Computed values

Crystal & Symmetry & Case & Method & Remark & Result \\
\hline
tetragonal Ag7 Cu1 & I4/mmm, no. 139 & neutral copper interstitial (Cu$_{\mathrm{i}}$), calculated in a cell of 32 atoms & DFT-r2SCAN & - & near-Fermi-level density of states (DOS, window half-width ≈ 0.4 eV) 0.264 states/eV per atom \\
trigonal Ag2 Co1 Cu1 & P3m1, no. 156 & cadmium substituting for copper (CdCu) (next to 3 Ag, 3 Co and 6 Cu), 16.7% Cd doping & DFT-r2SCAN & - & near-Fermi-level density of states (DOS, window half-width ≈ 0.4 eV) 0.499 states/eV per atom; spin polarization around the Fermi energy -47.43 %; net μ$_{spin}$ per cell 11.7 μ_B; max. atomic spin moment m$_s$ 2.083 μ_B \\
tetragonal Si2 Zr3 & P4/mbm, no. 127 & - & vdW-DF & - & near-Fermi-level density of states (DOS, window half-width ≈ 0.4 eV) 0.723 states/eV per atom \\
hexagonal Fe1 Te2 Y6 & P$\bar{6}$2m, no. 189 & selenium substituting for tellurium (SeTe), 1 of 6 replaced & HSE12s & - & near-Fermi-level density of states (DOS, window half-width ≈ 0.4 eV) 0.732 states/eV per atom; spin polarization around the Fermi energy 20.97 %; net μ$_{spin}$ per cell 4.84 μ_B; max. atomic spin moment m$_s$ 3.441 μ_B \\
AlB2-type VB$_2$ & P6/mmm, no. 191 & bromine substituting for boron (Br$_{\mathrm{B}}$), 1 of 16 replaced & DFT-PBEsol & doubtful: the cell isn't fully relaxed & near-Fermi-level density of states (DOS, window half-width ≈ 0.4 eV) 0.490 states/eV per atom \\
hexagonal Ta2 Zr1 & P6$_3$/mmc, no. 194 & tungsten substituting for tantalum (WTa) (6-fold site), 1 of 24 replaced & r2SCAN+D3(BJ) & - & near-Fermi-level density of states (DOS, window half-width ≈ 0.4 eV) 1.379 states/eV per atom \\
NiAl2O4 & I41/amd & P substituting for Al, 1 in 8 & DFT-HSE06 & - & near-Fermi-level density of states (DOS, window half-width ≈ 0.4 eV) 0.025 states/eV per atom; spin polarization around the Fermi energy -99.99 %; net μ$_{spin}$ per cell 6 μ_B; max. atomic spin moment m$_s$ 1.441 μ_B \\
hexagonal Bi1 Mn2 Te1 & P$\bar{6}$m2, no. 187 & neutral bismuth on the manganese site (BiMn), calculated in a cell of 32 atoms & DFT-PBEsol & - & near-Fermi-level density of states (DOS, window half-width ≈ 0.4 eV) 0.844 states/eV per atom; spin polarization around the Fermi energy -45.21 %; net μ$_{spin}$ per cell 51.94 μ_B; max. atomic spin moment m$_s$ 3.743 μ_B \\